Computed values

Q: What does HSE06 give for As on N's site next to Mn on Ga's site in wurtzite GaN (P63mc) (charge +1, spin 3/2, about Cs symmetry, nucleus: As with 1 Mn at 2.28 Å and 3 Ga at 2.30 to 2.31 Å, part of the defect, 2.28 Å from the atom with the most spin) (remark: the isotropic part lacks core polarization; in a test radical the isotropic part was over 25% off the all-electron value)?
A: The isotropic ⁷⁵As hyperfine coupling a is -35.8 MHz and the axial ⁷⁵As hyperfine coupling b (A∥ = a + 2b) is -27.4 MHz.

Task: estimate the r²SCAN on HSE06 geometries result for Se_As-O_As in zinc-blende GaAs (F4̄3m, no. 216) (charge +1, spin 1/2, about Cs symmetry, nucleus: As with 4 Ga at 2.43 to 2.46 Å, 6.32 Å from the atom with the most spin) (remark: this charge is never the stable one; the isotropic part lacks core polarization; in a test radical the isotropic part was over 25% off the all-electron value).
Answer: isotropic ⁷⁵As hyperfine coupling a 18.3 MHz and axial ⁷⁵As hyperfine coupling b (A∥ = a + 2b) 5.04 MHz